First-principles data

Compound	Space group	Method	Remark	ΔHf [eV atom⁻¹]
WSnTe4	P3m1	PET-OMAD-S (machine-learned potential)	doubtful: it includes the strain energy of another functional's geometry	0.11
Cd2BiAsTe6	P31m	PET-OMat-S (machine-learned potential)	-	-0.08
ZrSeTe	P63mc	PET-OMAD-S (machine-learned potential)	doubtful: it includes the strain energy of another functional's geometry	-1.00
CuInO2	P4mm	LDA	doubtful: it includes the strain energy of another functional's geometry	-0.99